Calculated properties

Q: What does DFT (PBEsol) give for Cd replacing In (site 1 of 2) in 3R-InSe (site fraction 1/14) (remark: doubtful: it includes the strain energy of another functional's geometry)?
A: The substitution energy E_sub is 0.73 eV.

Q: What does LAK give for As replacing Se in Pb2SSe (No. 59) (site fraction 1/8) (remark: doubtful: it includes the strain energy of another functional's geometry)?
A: The substitution energy E_sub is 1.99 eV.

Q: What does PBEsol+D3(BJ) give for Pb substituting for In in In2GaAlO6 (P-6m2) (1 in 6) (remark: doubtful: it includes the strain energy of another functional's geometry)?
A: The substitution energy E_sub is 2.55 eV.

Q: What does DFT (PBE) give for Cl replacing S (site 3 of 3) in HfZrS3Se (No. 6) (site fraction 1/12) (remark: doubtful: it includes the strain energy of another functional's geometry)?
A: The substitution energy E_sub is -0.23 eV.

Task: estimate the DFT (PBE) result for Ga substituting for Si (site 2 of 2) in SnGe2Si3N8 (C2) (1 in 6).
Answer: substitution energy E_sub 3.00 eV

Task: estimate the MACE-MPA-0 (machine-learned potential) result for S replacing N (site 1 of 2) in Hf5C2N3 (No. 12) (site fraction 1/9).
Answer: substitution energy E_sub 2.01 eV

Q: What does PBE+D3(BJ) give for O substituting for N (site 6 of 8) in GeSi5N8 (Pm) (1 in 24) (remark: doubtful: it includes the strain energy of another functional's geometry)?
A: The substitution energy E_sub is 1.09 eV.

Q: What does DFT (PBEsol) give for Cu substituting for Pb in a sheet of PbSn3O4 (1 in 4)?
A: The substitution energy E_sub is 1.42 eV.

Task: estimate the PET-OMAD-S (machine-learned potential) result for Zn replacing Sn in Cu3Sn (No. 194) (site fraction 1/6).
Answer: substitution energy E_sub -0.14 eV

Task: estimate the DFT (PBEsol) result for Mo replacing Nb in NbNi2Al (No. 225) (site fraction 1/8).
Answer: substitution energy E_sub 0.97 eV

Task: estimate the DFT (PBE) result for Pb replacing Li in NaLiNb2O6 (No. 146) (site fraction 1/4) (remark: doubtful: it includes the strain energy of another functional's geometry).
Answer: substitution energy E_sub 3.07 eV

Q: What does r2SCAN+D3(BJ) give for Br replacing S in TiSSe (No. 164) (site fraction 1/8)?
A: The substitution energy E_sub is -0.17 eV.

Q: What does DFT (LDA) give for Zn replacing Cd (site 4 of 5) in MgCd5Te6 (No. 156) (site fraction 1/15) (remark: doubtful: it includes the strain energy of another functional's geometry)?
A: The substitution energy E_sub is -0.04 eV.

Task: estimate the PET-OMat-S (machine-learned potential) result for S replacing N in Ga2NP (No. 156) (site fraction 1/9).
Answer: substitution energy E_sub -1.18 eV

Q: What does DFT (r2SCAN) give for In substituting for Zn in ZnGaAlO4 (Imma) (1 in 4)?
A: The substitution energy E_sub is 2.44 eV.

Task: estimate the DFT (PBEsol) result for Al substituting for Cd (site 3 of 6) in Cd2SSe (P3m1) (1 in 18).
Answer: substitution energy E_sub -0.02 eV